Relaxed structures from a DFT study of these cases:
- an O vacancy with Mg in place of Hf beside it near the interface of amorphous HfO2 on amorphous SiO2
- an O vacancy near the interface of amorphous HfO2 on amorphous SiO2

They can include metastable forms and reference structures, such as a clean host or a free molecule. Learned potentials proposed many of the starting structures, and made any amorphous part.

A periodic cell (Hf39MgO149Si35), relaxed in r2SCAN:
224
Lattice="11 0 0 0 11 0 0 0 24.3671" pbc="T T T"
O 7.011 3.66 0.057
Si 7.972 2.342 0.169
Hf 8.057 7.306 0.171
Hf 3.319 10.757 0.184
O 0.757 8.727 0.526
O 1.252 3.212 0.565
O 6.988 1.226 0.898
Hf 4.33 7.597 0.901
O 9.29 2.758 1.06
Hf 10.6 4.571 1.127
O 1.634 0.244 1.183
O 6.253 7.968 1.245
O 9.035 8.674 1.415
Hf 10.804 10.392 1.366
O 8.745 5.77 1.482
Hf 7.241 10.021 1.485
O 3.952 0.855 1.864
O 3.387 9.224 1.911
O 8.968 0.1 1.97
Hf 2.172 2.022 2.096
O 0.686 5.787 2.262
O 4.183 3.36 2.513
O 3.473 6.66 2.467
Hf 5.639 1.918 2.633
O 0.139 1.281 2.817
O 5.812 10.716 2.903
O 7.363 2.971 2.969
O 0.237 9.118 2.981
Hf 9.232 1.827 3.096
O 9.83 4.053 3.214
Hf 7.929 4.923 3.239
Hf 1.679 7.618 3.226
O 7.548 9.094 3.327
O 1.485 3.345 3.438
Hf 9.367 8.273 3.418
Hf 3.737 10.4 3.524
Hf 4.053 5.057 3.678
O 6.013 5.488 3.661
O 2.507 0.913 3.941
Hf 0.421 4.925 4.289
O 8.386 6.652 4.325
O 8.174 0.551 4.373
O 10.959 7.07 4.36
O 2.788 8.679 4.517
O 5.306 1.568 4.551
O 2.223 5.915 4.582
Hf 6.668 10.075 4.848
Hf 1.133 1.886 5.077
O 10.037 2.208 5.13
O 3.885 3.814 5.298
O 9.326 9.074 5.325
O 4.673 10.123 5.274
O 7.711 4.403 5.411
O 6.16 8.146 5.511
O 4.493 6.256 5.602
Hf 6.585 6.192 5.721
O 0.325 0.075 5.82
O 1.279 3.811 5.824
O 10.22 5.253 5.957
Hf 9.243 0.25 6.076
Hf 9.886 7.244 6.182
Hf 4.165 8.312 6.229
Hf 4.422 2.076 6.258
Hf 9.159 3.554 6.541
Hf 2.746 5.082 6.57
O 2.426 1.572 6.662
O 7.308 10.604 6.689
O 8.113 6.816 7.059
O 0.497 7.985 7.117
O 8.446 1.773 7.153
O 5.98 2.834 7.313
Hf 0.807 10.017 7.437
O 2.773 9.602 7.505
O 4.918 0.512 7.567
O 3.283 6.855 7.62
O 3.468 3.637 7.893
O 9.765 10.349 7.876
O 10.992 2.977 7.984
O 1.235 5.457 8.005
O 5.941 5.713 7.954
O 5.103 8.637 8.033
Hf 6.819 0.971 8.177
O 8.836 4.317 8.331
Hf 1.876 2.2 8.624
Hf 1.677 7.322 8.799
O 0.855 0.463 8.854
Hf 5.264 3.986 8.895
Hf 7.889 6.033 8.939
Hf 4.096 10.318 9.02
Hf 10.807 4.517 9.236
O 9.861 6.471 9.28
Hf 4.862 7.206 9.437
O 3.372 1.254 9.5
O 0.493 8.906 9.53
O 6.222 10.457 9.604
O 8.373 1.236 9.738
O 5.912 2.286 9.792
O 6.942 7.544 9.826
O 3.203 8.268 9.805
Hf 10.039 10.975 9.823
O 6.912 4.606 10.143
O 4.027 5.26 10.142
O 1.42 3.536 10.2
O 1.159 6.204 10.547
O 9.11 9.29 10.612
Hf 7.666 2.837 10.818
O 9.613 3.751 10.83
Hf 10.448 7.703 10.855
Hf 7.093 9.299 10.975
O 4.039 10.57 11.181
O 10.778 1.087 11.257
Mg 4.423 1.545 11.253
O 5.179 8.263 11.306
Hf 2.432 4.83 11.54
O 9.04 6.69 11.946
Si 4.231 9.306 12.142
O 6.203 2.002 12.26
O 2.985 2.575 12.291
Hf 10.516 2.657 12.338
O 7.585 10.764 12.257
O 0.416 7.998 12.503
O 8.573 2.182 12.684
O 0.838 4.441 12.94
Si 7.332 1.128 13.034
O 3.433 5.769 13.027
O 7.274 8.208 13.01
O 2.962 8.742 12.96
O 5.271 9.784 13.348
Si 8.469 7.142 13.361
O 2.502 0.16 13.604
Si 2.306 1.787 13.573
O 0.723 1.98 13.732
Si 0.134 7.854 14.065
Si 6.154 8.686 14.141
O 7.799 5.957 14.24
Si 2.395 9.659 14.189
O 9.704 4.229 14.287
O 9.523 7.963 14.29
Si 4.302 6.029 14.358
O 5.304 7.338 14.365
Si 0.286 4.794 14.459
O 7.236 0.929 14.625
O 5.136 4.651 14.648
O 0.508 6.38 14.654
O 0.963 9.086 14.716
O 3.04 2.359 14.887
Si 8.453 4.831 15.201
O 7.014 9.397 15.329
O 3.367 9.489 15.473
O 3.453 6.295 15.734
O 7.279 3.879 15.802
O 0.769 4.058 15.807
Si 7.62 10.869 15.784
Si 5.651 3.97 16.032
O 9.201 0.025 16.172
Si 3.451 2.107 16.414
O 5.029 2.516 16.422
O 9.251 5.478 16.436
O 0.275 1.572 16.797
O 3.062 0.625 16.909
Si 3.343 10.046 16.984
Si 0.902 3.067 17.089
O 6.904 0.292 17.154
Si 4.171 6.252 17.192
O 5.091 4.904 17.253
Si 9.984 0.774 17.404
O 2.501 3.028 17.361
O 5.259 7.425 17.447
O 4.775 9.926 17.631
O 2.382 9.143 17.92
Si 8.959 5.812 17.988
O 7.611 6.635 18.074
O 9.122 1.933 18.176
Si 6.138 10.406 18.247
O 3.037 6.529 18.316
O 0.145 3.577 18.44
O 10.202 6.671 18.518
Si 6.412 7.537 18.579
O 6.949 9.061 18.635
O 10.335 10.689 18.564
O 8.713 4.456 18.819
Si 9.677 3.191 19.049
Si 2.6 7.949 19.01
O 5.888 0.288 19.556
O 1.222 7.728 19.765
Si 10.685 7.324 19.906
O 5.903 7.043 20.04
O 3.697 8.399 20.132
Si 9.864 10.29 20.076
O 9.857 8.681 20.225
O 8.377 10.833 20.382
Si 6.97 0.544 20.715
O 9.65 2.884 20.652
O 7.157 2.132 20.819
O 10.485 6.217 21.078
Si 4.728 7.537 21.052
O 10.867 10.966 21.151
Si 8.345 2.869 21.627
O 3.906 6.285 21.664
O 7.822 4.344 22.014
O 6.346 10.966 22.078
O 5.42 8.481 22.197
Si 0.405 0.34 22.625
O 0.979 1.873 22.593
O 5.197 4.241 22.633
O 1.051 7.471 22.627
Si 10.679 6.551 22.66
O 2.596 4.105 22.768
Si 3.866 5.151 22.845
O 1.698 10.267 22.904
O 8.535 2.039 23.024
Si 6.147 9.684 23.012
Si 6.679 4.626 23.145
O 9.434 7.404 23.168
Si 2.005 2.772 23.491
Si 1.574 8.679 23.532
O 6.76 6.153 23.576
O 10.791 5.277 23.666
O 10.422 0.035 23.841
O 3.172 8.629 23.846
O 7.513 9.281 23.782
O 3.159 1.734 23.975
O 3.922 5.94 24.245
O 5.273 10.171 24.315

A periodic cell (Hf39MgO149Si35, charge +1, net moment 1 μB), relaxed in r2SCAN:
224
Lattice="11 0 0 0 11 0 0 0 24.3671" pbc="T T T"
O 6.969 3.617 0.137
Hf 7.962 7.338 0.096
Si 7.939 2.29 0.177
Hf 3.193 10.67 0.284
O 0.628 8.578 0.471
O 1.098 3.241 0.636
O 6.964 1.16 0.929
Hf 4.255 7.54 0.949
O 9.266 2.728 1.042
Hf 10.511 4.649 1.104
O 1.47 0.151 1.349
O 8.641 5.728 1.278
O 6.17 8.029 1.292
Hf 10.702 10.181 1.294
O 8.943 8.609 1.501
Hf 7.252 10.018 1.556
O 3.864 0.769 1.925
O 9.024 0.114 2.013
O 3.343 9.197 1.954
Hf 2.127 2.015 2.096
O 4.107 3.225 2.412
O 0.53 5.852 2.376
O 3.313 6.641 2.502
Hf 5.606 1.839 2.609
O 7.316 2.887 2.918
Hf 7.711 4.881 2.935
O 5.748 10.704 2.924
O 0.22 1.547 3.038
O 0.167 9.005 3.029
Hf 9.271 1.895 3.111
O 9.694 4.167 3.097
O 5.787 5.409 3.397
Hf 1.599 7.537 3.37
O 1.675 3.528 3.52
Hf 3.831 4.892 3.527
O 7.624 9.296 3.483
Hf 9.312 8.236 3.582
Hf 3.644 10.373 3.584
O 2.545 0.976 4
O 8.121 6.623 3.985
Hf 0.224 4.88 4.361
O 8.337 0.648 4.49
O 5.485 1.542 4.629
O 2.137 5.88 4.641
O 10.867 7.016 4.6
O 2.769 8.681 4.619
Hf 6.585 10.307 4.887
Hf 1.113 1.96 5.056
O 10.137 2.735 5.053
O 7.475 4.421 5.2
O 3.948 3.84 5.255
Hf 6.608 6.314 5.424
O 6.113 8.309 5.433
O 4.569 10.248 5.395
O 4.517 6.354 5.613
O 9.298 8.913 5.564
O 0.272 0.21 5.692
O 1.381 3.837 5.924
O 10.07 5.204 6.062
Hf 9.259 10.991 6.192
Hf 4.525 2.162 6.283
Hf 4.229 8.358 6.265
Hf 8.824 3.611 6.396
Hf 2.896 5.249 6.538
Hf 10.036 7.219 6.579
O 2.459 1.416 6.725
O 7.296 10.594 6.75
O 7.976 6.683 6.914
O 8.604 1.73 7.07
O 0.607 8.47 7.094
O 6.082 2.852 7.38
Hf 1.152 10.5 7.378
O 1.112 5.892 7.582
O 3.403 6.888 7.74
O 4.868 0.687 7.811
O 0.453 3.15 7.768
O 3.569 3.748 7.765
O 2.854 9.495 7.886
O 10.176 10.552 7.954
O 5.137 8.616 8.128
O 5.816 5.653 8.244
Hf 7.019 1.085 8.264
O 8.908 4.264 8.335
Hf 1.696 7.604 8.647
Hf 2.223 2.397 8.692
O 9.79 6.776 8.808
Hf 10.893 4.71 8.928
Hf 7.758 6.01 8.928
O 1.268 0.636 9.074
Hf 4.484 10.268 9.088
Hf 5.251 3.801 9.259
Hf 4.852 7.054 9.503
O 6.481 10.449 9.463
O 8.716 1.144 9.614
O 0.569 9.016 9.773
O 6.409 2.217 9.854
O 3.825 2.408 9.896
O 6.892 7.513 9.877
Hf 10.347 10.919 9.981
O 1.469 3.705 10.09
O 0.846 6.218 10.09
O 7.037 4.574 10.205
O 2.972 7.525 10.289
O 4.13 5.247 10.409
Hf 8.213 2.916 10.61
O 10.011 3.909 10.687
Hf 10.441 7.621 10.749
O 9.214 9.322 10.721
O 5.056 8.65 11.031
Hf 7.208 9.364 10.968
O 3.953 10.809 11.06
O 10.747 1.167 11.413
O 8.864 6.553 11.486
Hf 2.42 5.909 11.56
Mg 4.099 1.69 11.693
Hf 0.509 2.947 11.752
Si 4.189 9.568 12.102
O 7.291 10.903 12.142
O 0.75 7.277 12.322
O 2.309 1.966 12.392
O 7.976 2.431 12.432
O 1.139 4.627 12.817
O 7.236 8.127 12.812
O 2.787 9.225 12.815
O 5.48 1.714 12.942
Si 6.987 1.26 13.03
Si 8.377 6.925 12.975
O 3.495 6.369 13.147
O 5.232 9.709 13.354
O 9.624 7.654 13.707
Si 1.773 1.622 13.895
O 0.457 2.607 13.911
O 7.716 5.789 13.879
Si 0.215 7.324 13.888
O 1.361 0.076 14.03
Si 6.279 8.708 14.076
Si 2.052 9.634 14.22
O 9.646 4.194 14.348
O 7.528 0.967 14.542
Si 0.298 4.343 14.464
Si 4.354 6.248 14.507
O 4.961 4.74 14.619
O 5.517 7.399 14.588
O 0.901 8.587 14.587
O 0.461 5.995 14.712
O 2.85 2.013 14.995
Si 8.364 4.864 15.066
O 7.298 9.418 15.1
O 3.125 9.638 15.409
Si 7.873 10.875 15.646
O 7.186 3.914 15.664
Si 5.581 3.963 15.922
O 3.524 6.489 15.887
O 0.696 3.951 16.018
O 9.443 10.949 16.093
O 5.02 2.473 16.232
O 8.863 5.802 16.29
Si 3.496 1.994 16.48
O 0.482 1.422 16.902
Si 3.479 9.983 16.942
O 7.152 0.165 17.058
O 5.043 9.744 17.144
O 3.302 0.562 17.18
Si 1.004 2.954 17.241
O 5.043 4.801 17.223
Si 4.21 6.19 17.334
Si 10.14 0.639 17.399
O 2.618 2.981 17.417
O 5.348 7.264 17.706
Si 8.946 5.778 17.901
O 2.646 9.057 17.963
Si 6.261 10.269 18.033
O 9.248 1.766 18.173
O 10.257 6.577 18.398
O 8.866 4.282 18.471
O 3.076 6.426 18.47
O 7.688 6.47 18.574
O 7.02 8.969 18.633
O 10.413 10.523 18.553
O 0.292 3.351 18.651
Si 6.487 7.456 18.819
Si 9.733 3.062 19.023
Si 2.642 7.883 19.084
O 5.887 0.174 19.319
O 1.177 7.753 19.686
Si 10.66 7.26 19.802
Si 9.843 10.188 20.039
O 9.788 8.579 20.182
O 5.931 7.11 20.302
O 3.637 8.333 20.301
O 8.37 10.797 20.3
Si 6.902 0.418 20.55
O 9.493 2.869 20.63
O 7.027 2.006 20.782
O 10.449 6.168 21.001
Si 4.667 7.488 21.229
O 10.824 10.862 21.157
Si 8.188 2.782 21.589
O 3.851 6.199 21.779
O 6.249 10.761 21.87
O 7.654 4.247 22.021
O 0.971 7.487 22.521
O 5.291 8.371 22.462
Si 0.325 0.273 22.626
Si 10.605 6.548 22.573
O 0.873 1.819 22.652
O 2.493 4.042 22.843
O 5.091 4.131 22.773
Si 3.776 5.065 22.947
O 8.408 1.976 23.011
Si 6.039 9.698 23.032
O 1.642 10.235 22.972
O 9.337 7.386 23.093
Si 6.586 4.557 23.205
Si 1.502 8.614 23.507
Si 1.844 2.75 23.576
O 10.768 5.324 23.635
O 6.663 6.094 23.629
O 7.417 9.351 23.843
O 10.329 10.933 23.827
O 3.071 8.553 23.926
O 2.937 1.73 24.224
O 5.129 10.32 24.233
O 3.831 5.848 24.359

A periodic cell (Hf39MgO149Si35, charge +1, net moment 1 μB), relaxed in r2SCAN:
224
Lattice="11 0 0 0 11 0 0 0 24.3671" pbc="T T T"
O 7.031 3.676 0.093
Hf 8.042 7.347 0.138
Si 8.003 2.367 0.188
Hf 3.288 10.739 0.241
O 0.765 8.692 0.488
O 1.21 3.264 0.588
O 7.033 1.241 0.929
Hf 4.336 7.59 0.911
O 9.315 2.797 1.086
Hf 10.607 4.627 1.142
O 6.249 8.005 1.236
O 1.595 0.251 1.274
Hf 10.797 10.316 1.29
O 9.057 8.711 1.387
O 8.733 5.829 1.491
Hf 7.271 10.062 1.48
O 3.971 0.851 1.886
O 3.376 9.236 1.932
O 9.046 0.133 1.975
Hf 2.225 2.078 2.076
O 0.676 5.859 2.295
O 4.199 3.357 2.493
O 3.474 6.676 2.496
Hf 5.673 1.928 2.636
O 5.839 10.736 2.916
O 0.216 1.498 2.959
O 7.388 2.994 2.983
O 0.24 9.108 2.963
Hf 9.259 1.875 3.095
O 9.84 4.119 3.23
Hf 7.917 4.958 3.209
Hf 1.7 7.652 3.252
O 7.564 9.098 3.294
Hf 9.37 8.26 3.393
O 1.618 3.488 3.46
Hf 3.758 10.435 3.534
Hf 4.019 5.038 3.668
O 5.991 5.468 3.665
O 2.569 0.981 3.951
Hf 0.408 5 4.312
O 8.383 6.646 4.325
O 8.188 0.577 4.35
O 10.958 7.107 4.405
O 5.345 1.61 4.558
O 2.223 5.965 4.626
O 2.783 8.741 4.554
Hf 6.71 10.063 4.843
Hf 1.116 1.944 4.984
O 10.01 2.307 5.178
O 3.88 3.829 5.317
O 9.275 9.08 5.289
O 4.714 10.148 5.277
O 7.691 4.411 5.439
O 6.181 8.147 5.505
O 0.288 0.132 5.62
O 4.495 6.271 5.606
Hf 6.578 6.183 5.721
O 1.293 3.848 5.836
O 10.228 5.29 6.021
Hf 9.214 0.329 6.067
Hf 4.438 2.077 6.25
Hf 9.869 7.313 6.198
Hf 4.196 8.335 6.222
O 2.414 1.542 6.637
Hf 9.124 3.609 6.563
Hf 2.816 5.141 6.591
O 7.327 10.63 6.688
O 8.108 6.792 7.058
O 0.497 8.11 7.071
O 8.427 1.823 7.168
Hf 0.883 10.16 7.215
O 5.957 2.838 7.349
O 2.768 9.532 7.527
O 4.884 0.53 7.589
O 3.339 6.886 7.635
O 9.876 10.318 7.746
O 3.477 3.657 7.911
O 0.113 3.073 7.992
O 1.279 5.577 7.99
O 5.936 5.687 7.975
O 5.109 8.677 8.026
Hf 6.804 0.97 8.225
O 8.876 4.253 8.476
Hf 1.954 2.226 8.557
O 0.93 0.483 8.713
Hf 1.678 7.502 8.708
Hf 5.314 3.942 8.983
Hf 7.879 6.074 8.96
Hf 4.091 10.314 9.05
Hf 10.892 4.636 9.207
O 9.87 6.519 9.248
Hf 4.867 7.21 9.4
O 8.504 1.112 9.634
O 3.41 1.327 9.567
O 0.447 8.975 9.604
O 6.137 10.461 9.618
Hf 10.133 10.819 9.736
O 6.156 2.303 9.819
O 6.92 7.584 9.78
O 3.196 8.267 9.805
O 6.957 4.662 10.146
O 4.038 5.3 10.167
O 1.524 3.615 10.296
Hf 8.061 2.941 10.521
O 1.142 6.339 10.481
O 9.067 9.28 10.651
O 9.938 3.72 10.863
Hf 10.422 7.715 10.894
Hf 7.057 9.324 11.005
O 10.878 0.93 11.144
O 3.821 10.434 11.191
O 5.149 8.227 11.308
Mg 3.977 1.349 11.465
Hf 2.429 5.198 11.51
Hf 0.355 2.623 11.917
O 8.965 6.675 11.876
O 7.357 10.897 12.149
Si 4.157 9.211 12.172
O 2.411 2.113 12.34
O 7.799 2.478 12.391
O 0.392 7.859 12.568
O 5.399 1.59 12.768
Si 6.961 1.212 12.985
O 0.987 4.468 12.971
O 3.468 5.914 13.019
O 7.265 8.235 12.986
O 2.931 8.636 13.05
Si 8.4 7.082 13.316
O 5.206 9.747 13.339
Si 1.95 1.528 13.818
O 0.39 1.934 13.786
O 2.166 10.944 13.864
Si 0.072 7.686 14.133
Si 6.151 8.704 14.138
O 7.709 5.898 14.162
O 9.656 4.227 14.265
O 9.463 7.847 14.279
Si 2.333 9.431 14.35
Si 4.315 6.069 14.388
O 5.348 7.341 14.405
O 7.344 0.97 14.541
Si 0.236 4.664 14.457
O 5.064 4.642 14.617
O 0.454 6.241 14.721
O 2.842 2.246 14.926
O 0.936 8.822 14.881
Si 8.399 4.801 15.148
O 7.012 9.442 15.287
O 3.383 9.36 15.573
O 7.224 3.843 15.749
Si 7.612 10.924 15.727
O 0.719 3.939 15.811
O 3.459 6.329 15.755
Si 5.607 3.949 15.989
O 9.167 -0.001 16.21
O 4.957 2.499 16.331
Si 3.402 2.057 16.426
O 9.133 5.487 16.408
O 0.283 1.494 16.848
O 3.076 0.565 16.924
O 6.795 0.336 17.05
Si 0.883 3.002 17.119
Si 3.343 9.992 17.061
O 5.08 4.881 17.227
Si 4.199 6.255 17.207
Si 9.973 0.717 17.434
O 2.483 2.977 17.396
O 5.307 7.414 17.434
O 4.748 9.883 17.768
Si 8.926 5.766 17.978
O 2.345 9.126 17.989
O 9.12 1.865 18.232
O 7.615 6.616 18.191
Si 6.158 10.431 18.207
O 3.093 6.531 18.356
O 0.134 3.533 18.461
O 10.198 6.593 18.503
O 7.018 9.098 18.549
Si 6.437 7.585 18.582
O 10.324 10.613 18.573
O 8.69 4.394 18.79
Si 9.668 3.153 19.063
Si 2.585 7.922 19.058
O 5.973 0.318 19.521
O 1.202 7.636 19.773
Si 10.66 7.26 19.889
O 5.896 7.165 20.055
Si 9.879 10.234 20.09
O 3.627 8.405 20.22
O 9.852 8.626 20.232
O 8.417 10.808 20.462
Si 7.008 0.543 20.718
O 9.669 2.892 20.678
O 7.187 2.13 20.847
O 10.451 6.177 21.087
Si 4.715 7.568 21.087
O 10.93 10.915 21.13
Si 8.368 2.877 21.648
O 3.946 6.276 21.694
O 7.832 4.347 22.043
O 6.319 10.978 22.06
O 5.396 8.491 22.259
Si 0.436 0.333 22.597
O 1.001 1.871 22.602
Si 10.669 6.569 22.644
O 1.053 7.479 22.583
O 5.204 4.218 22.676
O 2.6 4.109 22.794
Si 3.881 5.144 22.868
O 1.737 10.278 22.93
Si 6.12 9.725 23.023
O 8.565 2.057 23.054
Si 6.687 4.624 23.166
O 9.434 7.441 23.156
Si 1.975 2.8 23.525
Si 1.597 8.664 23.499
O 6.759 6.155 23.591
O 10.789 5.325 23.689
O 10.436 0.016 23.8
O 7.496 9.331 23.793
O 3.181 8.615 23.868
O 3.091 1.783 24.136
O 3.93 5.927 24.278
O 5.249 10.237 24.319

A periodic cell (Hf39MgO149Si35, charge +2), relaxed in r2SCAN:
224
Lattice="11 0 0 0 11 0 0 0 24.3671" pbc="T T T"
Hf 7.936 7.331 0.086
Si 7.883 2.287 0.2
O 6.917 3.623 0.221
Hf 3.159 10.692 0.23
O 0.535 8.609 0.431
O 1.075 3.232 0.628
O 6.913 1.152 0.942
Hf 4.231 7.577 0.889
O 9.239 2.718 1.017
Hf 10.496 4.638 1.075
O 1.473 0.153 1.312
O 8.645 5.725 1.251
O 6.151 8.045 1.295
Hf 10.682 10.22 1.3
O 8.91 8.605 1.484
Hf 7.205 10 1.535
O 3.857 0.779 1.875
O 3.301 9.186 1.93
O 8.98 0.113 2.009
Hf 2.118 2.013 2.063
O 4.079 3.238 2.396
O 0.533 5.824 2.365
O 3.319 6.649 2.473
Hf 5.588 1.846 2.567
O 7.311 2.877 2.913
Hf 7.704 4.87 2.891
O 5.721 10.698 2.911
O 0.195 1.501 2.989
O 0.169 8.991 3.004
Hf 9.254 1.88 3.092
O 9.686 4.154 3.065
O 5.806 5.415 3.331
Hf 1.606 7.526 3.345
Hf 3.876 4.927 3.498
Hf 9.3 8.244 3.545
O 7.622 9.316 3.474
Hf 3.654 10.359 3.533
O 1.629 3.474 3.565
O 2.528 0.94 3.93
O 8.136 6.618 3.953
Hf 0.206 4.851 4.313
O 8.353 0.659 4.506
O 5.528 1.54 4.593
O 2.143 5.822 4.629
O 10.875 7.002 4.567
O 2.791 8.663 4.591
Hf 6.589 10.343 4.867
Hf 1.123 1.917 4.996
O 10.159 2.761 5.029
O 3.966 3.816 5.219
O 7.474 4.432 5.174
Hf 6.666 6.336 5.42
O 6.146 8.329 5.413
O 4.572 10.28 5.376
O 4.558 6.34 5.516
O 9.306 8.91 5.545
O 0.251 0.195 5.628
O 1.373 3.768 6.065
O 10.106 5.173 6.053
Hf 4.6 2.172 6.237
Hf 4.257 8.383 6.209
Hf 9.26 10.966 6.201
Hf 8.816 3.593 6.361
Hf 2.996 5.261 6.494
Hf 10.1 7.223 6.511
O 2.504 1.39 6.607
O 7.264 10.653 6.75
O 8.068 6.69 6.885
O 0.638 8.491 7.037
O 8.691 1.726 7.093
O 6.185 2.815 7.333
O 0.785 3.303 7.32
Hf 1.207 10.503 7.283
O 1.185 5.928 7.469
O 3.69 3.752 7.735
O 3.506 6.883 7.663
O 2.911 9.486 7.748
O 10.247 10.577 7.94
O 4.685 0.838 7.98
O 5.219 8.695 8.044
O 5.952 5.674 8.162
Hf 7.085 1.104 8.314
O 9.065 4.221 8.318
Hf 2.482 2.269 8.627
Hf 1.798 7.655 8.553
Hf 0.029 4.765 8.805
O 9.893 6.752 8.79
Hf 7.875 6.017 8.903
O 1.408 0.579 8.998
Hf 4.481 10.254 9.108
Hf 5.352 3.865 9.263
Hf 5.016 7.15 9.396
O 6.492 10.478 9.475
O 8.773 1.139 9.617
O 1.235 3.367 9.682
O 0.644 9.008 9.738
O 6.518 2.298 9.849
O 7.031 7.569 9.795
O 3.871 2.593 10.017
O 1.053 6.239 9.97
Hf 10.453 10.923 9.96
O 3.158 7.804 10.08
O 7.165 4.616 10.179
O 4.32 5.428 10.333
Hf 8.374 2.955 10.597
Hf 10.528 7.588 10.669
O 9.32 9.333 10.734
O 10.113 4.096 10.763
Hf 7.292 9.393 10.977
O 5.19 8.67 11.086
O 4.035 10.833 11.076
O 10.848 1.291 11.279
Hf 2.704 6.165 11.507
O 8.938 6.62 11.507
Hf 0.676 3.076 11.647
Mg 4.075 1.742 11.775
O 2.006 4.491 12.036
Si 4.257 9.59 12.13
O 7.328 10.915 12.164
O 0.784 7.157 12.267
O 8.048 2.442 12.397
O 2.253 1.793 12.472
O 2.797 9.329 12.8
O 5.531 1.762 12.932
O 7.334 8.134 12.866
Si 7.034 1.302 13.018
Si 8.437 6.891 13.011
O 3.622 6.666 13.192
O 5.258 9.681 13.42
O 7.766 5.697 13.849
Si 0.291 7.084 13.831
O 9.712 7.457 13.841
Si 1.665 1.537 13.943
O 0.508 2.805 13.92
Si 6.358 8.718 14.12
O 1.175 10.989 14.097
Si 2.002 9.575 14.218
O 0.488 5.554 14.372
O 7.558 1.034 14.544
Si 4.381 6.388 14.577
O 1.056 8.301 14.557
O 4.826 4.821 14.665
O 5.664 7.403 14.72
O 9.409 3.934 14.779
Si 0.002 4.081 14.896
O 2.654 1.916 15.123
O 7.373 9.47 15.107
Si 8.183 4.893 15.21
O 3.047 9.686 15.425
Si 7.874 10.94 15.656
O 6.982 4.031 15.832
O 3.515 6.66 15.934
Si 5.375 4.016 15.978
O 9.433 0.015 16.128
O 4.888 2.493 16.198
O 8.733 5.918 16.341
O 0.497 3.889 16.397
Si 3.415 1.95 16.55
Si 3.476 9.96 16.951
O 7.104 0.195 17.052
O 0.481 1.332 17.098
O 5.044 9.669 17.074
O 3.348 0.528 17.271
O 4.78 4.786 17.283
Si 4.095 6.245 17.402
Si 10.073 0.605 17.501
Si 0.978 2.832 17.538
O 2.583 2.92 17.551
O 5.299 7.212 17.834
Si 8.906 5.816 17.952
O 2.641 9.077 18
Si 6.244 10.22 17.986
O 9.199 1.756 18.257
O 8.986 4.289 18.422
O 10.194 6.675 18.401
O 2.942 6.473 18.512
O 7.058 8.928 18.543
O 10.256 10.438 18.606
O 7.63 6.376 18.719
Si 6.482 7.452 18.883
O 0.298 3.188 18.958
Si 9.682 3.039 19.128
Si 2.567 7.936 19.146
O 5.808 0.072 19.292
O 1.086 7.878 19.717
Si 10.597 7.301 19.834
Si 9.711 10.16 20.111
O 9.673 8.557 20.295
O 5.944 7.255 20.394
O 3.57 8.337 20.374
O 8.242 10.767 20.373
Si 6.759 0.368 20.561
O 9.313 2.886 20.696
O 6.856 1.96 20.802
O 10.442 6.146 20.98
O 10.705 10.888 21.175
Si 4.622 7.494 21.279
Si 7.998 2.757 21.62
O 3.853 6.146 21.738
O 6.071 10.695 21.858
O 7.484 4.223 22.064
O 0.93 7.484 22.513
Si 0.247 0.302 22.627
O 0.801 1.842 22.632
Si 10.581 6.522 22.555
O 5.198 8.31 22.588
O 2.403 4.059 22.806
O 4.983 4.095 22.907
Si 3.687 5.069 22.949
O 1.563 10.259 22.937
O 8.258 1.946 23.024
O 9.287 7.326 23.068
Si 5.982 9.66 23.061
Si 6.478 4.548 23.294
Si 1.79 2.756 23.544
Si 1.427 8.643 23.482
O 10.761 5.299 23.611
O 6.568 6.084 23.713
O 7.397 9.342 23.808
O 2.994 8.606 23.907
O 10.273 10.988 23.853
O 2.903 1.739 24.165
O 3.69 5.905 24.326
O 5.122 10.277 24.302
